Computed values

We ran HSE06-D3(BJ)//r²SCAN+rVV10 on the reaction SiH2Cl* → SiH2* + Cl* (decomposition of an adsorbed fragment; the group's Cl moves to a surface Si atom that is three or more bonds from its site, and its Si atom bonds to a surface Si atom that is bonded to its site) at two neighbouring rebonded atoms at a step's foot (Si-SiH2Cl and Si-Cl) on otherwise clean Si(001)-(2×1) with rebonded SB step edges (in-plane supercell area 4.73 nm²) (remark: not checked against measurements; a bare dimer is flat rather than buckled in some state; its electronic state is in doubt; the steps were kept buckled, though a level form with spins is lower in some methods) and found that its reaction energy for forming the product at the most favourable site found is -0.92 eV.
We ran optB88-vdW//rev-vdW-DF2 on cyclo[CH$_{2}$CH$_{2}$CH$_{2}$CHCH]* → cyclo[CH$_{2}$CH$_{2}$CHCHCH]* + H* on the Al-terminated (110) surface of Al$_{3}$Ta (remark: not checked against measurements) and found that its reaction energy with each species adsorbed separately is 0.22 eV.
We ran r²SCAN+rVV10 on the reaction Hf(NMe2)4 → Hf(NMe2)3* + NMe2* (Hf(NMe2)4 = tetrakis(dimethylamido)hafnium) at a full inhibitor layer of ethanol (bound by EtOH → C2H5O* + ½ H2; 5.7 per nm²), less one molecule per cell, on clean Ru(0001) (in-plane cell area 1.57 nm²) (remark: not checked against measurements; a product has no bond to the surface, and might desorb; the inhibitors move aside, over an unknown barrier) and found that its reaction energy to the adsorbed products, relative to the separated reactants is -0.78 eV.
When the bond-breaking step that turns adsorbed Ti(NH$_{2}$)Br$_{2}$ into adsorbed Ti(NH$_{2}$)Br plus bromine adatom on N/Ti-terminated TiN(100) is calculated with rev-vdW-DF2 (remark: this method puts whole depositions too far uphill), the reaction energy with each species adsorbed separately is 0.64 eV.
When the CHCCHCHCHO* + O* → CHCCHCHCO* + OH* step on the (110) surface of Mo is calculated with r²SCAN+rVV10//rev-vdW-DF2 (remark: not checked against measurements), the reaction energy with each species adsorbed separately is 0.49 eV.
When the elementary step SiH$_{3}$F* + * → SiH$_{2}$F* + H* on NiSi$_{2}$(111) with Si termination is calculated with rev-vdW-DF2 (remark: not checked against measurements), the reaction energy with each species adsorbed separately is -0.67 eV.
When the elementary step *NbH → *Nb + *H on the Si-terminated (10$\bar{1}$2) surface of NbSi$_{2}$ is calculated with rev-vdW-DF2 (remark: this method puts whole depositions too far uphill; the surface itself rearranges), the reaction energy with each species adsorbed separately is -0.08 eV.
When SiBr$_{2}$Cl$_{2}$* → SiBr$_{2}$Cl* + Cl* on C49 TiSi$_{2}$(021) (Si-terminated, a < c < b setting) is calculated with optB88-vdW//rev-vdW-DF2 (remark: not checked against measurements), the reaction energy with each species adsorbed separately is -1.19 eV.
When the reaction Al(CH3)2Cl2* → Al(CH3)Cl2* + CH3* on Al-terminated γ-TiAl(110) is calculated with r²SCAN+rVV10//rev-vdW-DF2 (remark: this method puts whole depositions too far uphill; the slab's lower magnetic state isn't used), the reaction energy with each species adsorbed separately is -0.25 eV.
When the reaction Si-CH3 + H2O → Si-OH + CH4 of one molecule with one Si-CH3 bond in organosilicate glass (SiCOH) with two methyl groups to three Si (modelled as Si27C18O45H54) (at one 1.84 Å bond picked as typical, with the attacked Si bonded to 3 O and 1 C, and the leaving C to 3 H and 1 Si at angles of 110°, 111° and 111° to the bond) is calculated with rev-vdW-DF2 on r²SCAN+rVV10 geometries (remark: the same calculation in r2SCAN+rVV10 missed its lab check on reaction energies; the glass is a bond-switching model), the reaction energy ΔE (from the isolated molecule and bare glass, byproduct released as gas, negative if favorable) is -0.98 eV.
When CH$_{3}$CCHC* dissociation to CH$_{2}$CCHC* + H* at the (111) surface of rhodium is calculated with rev-vdW-DF2 (remark: not checked against measurements), the reaction energy with each species adsorbed separately is -0.23 eV.
We ran rev-vdW-DF2//r²SCAN+rVV10 on the etch step (*Ge)2GeCl2 → the surface without it + GeCl2(g) (GeCl2 leaving; once the site has reacted with 1 Cl2) on Si$_{0.5}$Ge$_{0.5}$(100)-(2×1) with its dimer atoms each bearing one Cl (at a site where one Ge atom starts bonded to Cl at 2.14, Cl at 2.25, Ge at 2.43, Ge at 2.53 Å, 1.22 nm² cell) (remark: r2SCAN+rVV10 missed its lab check on desorption; includes the strain of a crowded layer; one random arrangement of the alloy) and found that its ΔE to the separated products is 0.24 eV and its product desorption energy is 0.29 eV.
We ran HSE06-D3(BJ)//r²SCAN+rVV10 on the reaction [C6H5N]H* + Hf(NEtMe)4 → [C6H5N]Hf(NEtMe)3* + HNEtMe (Hf(NEtMe)4 = tetrakis(ethylmethylamido)hafnium) at a full inhibitor layer of aniline (bound by aniline + OH* → C6H6N* + H2O; 4.2 per nm²) on a-HfO$_{2}$ slab with 6.7 surface OH per nm² (in-plane cell area 1.19 nm²) (remark: not checked against measurements; one patch of a glass that a learned potential made) and found that its reaction energy to the adsorbed products, relative to the separated reactants is 1.77 eV and its reaction energy to the fully separated products, referenced to the separated reactants is 1.17 eV.
We ran optB88-vdW//rev-vdW-DF2 on C$_{2}$H$_{5}$* dissociation to C$_{2}$H$_{4}$* and H* on the Al/Ni-terminated NiAl(110) surface at a preadsorbed CN coverage of 4.3 nm⁻² (slab cell with a surface area of 0.94 nm²) (remark: not checked against measurements; the search may have missed a lower arrangement of the layer) and found that its reaction energy with each species adsorbed separately is 0.18 eV.
When the reaction SiF* + H* → HF* + Si* on Si-terminated MnP-type RhSi(011) (axes b < a < c) is calculated with optB88-vdW//rev-vdW-DF2 (remark: not checked against measurements), the reaction energy with each species adsorbed separately is 1.31 eV.
We ran HSE06-D3(BJ)//r²SCAN+rVV10 on the reaction OH* + Hacac → acac* + H2O (Hacac = acetylacetone (enol)) on methylated amorphous SiO2 (a model of SiOCH), with 2.8 Si-CH3 and 1.4 OH per nm² (1.45 nm² cell) (remark: not checked against measurements; one patch of a glass that a learned potential made; the slab may have a lower form) and found that its reaction energy to the adsorbed products, relative to the separated reactants is 0.17 eV, its reaction energy to the fully separated products, referenced to the separated reactants is 0.22 eV and its desorption energy of the gaseous by-product is 0.05 eV.
When amidinate-to-amidine conversion on Cu(111) (iPr-amd* + H$_{2}$O* → HiPr-amd* + OH*) (HiPr-amd: N,N'-diisopropylacetamidine, iPr-amd: N,N'-diisopropylacetamidinate) is calculated with optB88-vdW//rev-vdW-DF2 (remark: not checked against measurements), the reaction energy with each species adsorbed separately is -0.21 eV.
When the bond-breaking step that turns adsorbed CH$_{2}$OH into adsorbed HCHO plus hydrogen adatom on Al/Co-terminated CoAl(110) is calculated with rev-vdW-DF2 (remark: not checked against measurements), the reaction energy with each species adsorbed separately is -0.96 eV.
We ran rev-vdW-DF2 on the bond-breaking step that turns adsorbed CH$_{3}$OH into adsorbed CH$_{3}$O plus hydrogen adatom on Co/Si-terminated CoSi$_{2}$(110) (remark: not checked against measurements) and found that its reaction energy with each species adsorbed separately is -0.94 eV.
When the reaction [C4H4N]* + MoCl5 → Cl* + [C4H4N]MoCl4 at a full inhibitor layer of pyrrole (bound by pyrrole + OH* → C4H4N* + H2O; 2.7 per nm²) on a-Al$_{2}$O$_{3}$ slab with 7.2 surface OH per nm² (in-plane cell area 1.11 nm²) is calculated with HSE06-D3(BJ)//r²SCAN+rVV10 (remark: not checked against measurements; one patch of a glass that a learned potential made; the slab has a lower form), the reaction energy to the fully separated products, referenced to the separated reactants is 0.16 eV.
When the CH$_{3}$CH(CH$_{2}$)NC(CH$_{3}$)NCH(CH$_{3}$)CH$_{3}$* + O* → CH$_{3}$CH(CH)NC(CH$_{3}$)NCH(CH$_{3}$)CH$_{3}$* + OH* step on the (0001) surface of Co is calculated with RPBE//rev-vdW-DF2 (remark: not checked against measurements), the reaction energy with each species adsorbed separately is 0.06 eV.
We ran optB88-vdW//rev-vdW-DF2 on the step c-[C(CH$_{2}$CH$_{3}$)CH$_{2}$CH$_{2}$CH$_{2}$CH$_{2}$](ad) → c-[C(CH$_{2}$CH$_{3}$)CH$_{2}$CH$_{2}$CH$_{2}$CH](ad) + H(ad) on the Si-terminated (011) facet of IrSi (b < a < c) (remark: not checked against measurements) and found that its reaction energy with each species adsorbed separately is 0.38 eV.
We ran rev-vdW-DF2 on the reaction MoBr* → Mo* + Br* on Si-terminated tetragonal MoSi2(112) precovered with 7.3 Si per nm² (slab cell with a surface area of 1.24 nm²) (remark: this method puts whole depositions too far uphill; the surface itself rearranges; the layer rearranges into a lower form than its reference; the search may have missed a lower arrangement of the layer) and found that its reaction energy with each species adsorbed separately is 0.10 eV.
We ran rev-vdW-DF2 on the reaction Ir(EtCp)(chd)* → Ir(cyclo[C(CHCH3)CHCHCHCH])(chd)* + H* on Ir(211) (chd: 1,3-cyclohexadiene) (remark: this method puts whole depositions too far uphill) and found that its reaction energy with each species adsorbed separately is -1.17 eV.
We ran r²SCAN+rVV10 on the reaction Mo(CO)6 → Mo(CO)6* (between the inhibitors) at a full inhibitor layer of bis(dimethylamino)dimethylsilane (bound by SiMe2(NMe2)2 → SiC4H12N* + C2H6N*; 1.3 per nm²) on clean W(110) (in-plane cell area 1.48 nm²) (remark: not checked against measurements; the inhibitors move aside, over an unknown barrier) and found that its reaction energy to the adsorbed products, relative to the separated reactants is -3.32 eV.
We ran r²SCAN+rVV10//rev-vdW-DF2 on CHCHC(CHC)CHC* dissociation to CCHC(CHC)CHC* + H* at the (111) surface of nickel (remark: not checked against measurements) and found that its reaction energy with each species adsorbed separately is 0.12 eV.
When the reaction Mo((CH3)3CN)(NH)* → Mo((CH3)3CNH)N* on Mo/N-terminated β-Mo2N(001) is calculated with optB88-vdW//rev-vdW-DF2 (remark: this method puts whole depositions too far uphill; the program warned about an electronic state), the reaction energy with each species adsorbed separately is 0.64 eV.
We ran PBE0-D3(BJ) on r²SCAN+rVV10 geometries on the reaction Si-CH3 + HF → Si-F + CH4 of one molecule with one Si-CH3 bond in hydrogenated amorphous silicon carbonitride (SiCN:H) with 39% H (modelled as Si36N22C28H54) (lowest found in a search over such bonds) (remark: the same calculation in r2SCAN+rVV10 missed its lab check on reaction energies; the glass is a bond-switching model) and found that its reaction energy ΔE (from the isolated molecule and bare glass, byproduct released as gas, negative if favorable) is -1.95 eV.
When the decomposition of adsorbed SiClI$_{3}$ to adsorbed SiI$_{3}$ and adsorbed Cl on silicon-terminated TiSi(210) (indexed with b < c < a) is calculated with optB88-vdW//rev-vdW-DF2 (remark: not checked against measurements; an adsorbate has partly split), the reaction energy with each species adsorbed separately is -0.67 eV.
When the reaction Si-OH + H2O → Si-OH + H2O of one molecule with one Si-OH bond in amorphous SiO$_{2}$ containing one OH for every six silicon atoms (simulated as Si$_{36}$O$_{75}$H$_{6}$) (averaged over 3 representative bonds) is calculated with r²SCAN on r²SCAN+rVV10 geometries (remark: the same calculation in r2SCAN+rVV10 missed its lab check on reaction energies; the glass is a bond-switching model; an exchange, so it measures only a rearrangement of the glass), the reaction energy ΔE (from the isolated molecule and bare glass, byproduct released as gas, negative if favorable) is 0.00 eV.
We ran rev-vdW-DF2//r²SCAN+rVV10 on the reaction OH* + H2 → H* + H2O on OH-terminated disordered RuO$_{2}$ layer on Ru(0001) at 3.8 OH/nm², modelling native ruthenium oxide (in-plane cell area 1.57 nm²) (remark: not checked against measurements; its electronic state is in doubt; one patch of a glass that a learned potential made) and found that its reaction energy to the adsorbed products, relative to the separated reactants is -0.70 eV, its reaction energy to the fully separated products, referenced to the separated reactants is 0.43 eV and its desorption energy of the gaseous by-product is 1.13 eV.
When the bond-breaking step that turns adsorbed CH$_{3}$N(CH)CH$_{3}$ into adsorbed CH$_{3}$N(C)CH$_{3}$ plus hydrogen adatom on Al/Rh-terminated RhAl(110) is calculated with rev-vdW-DF2 (remark: not checked against measurements), the reaction energy with each species adsorbed separately is -0.45 eV.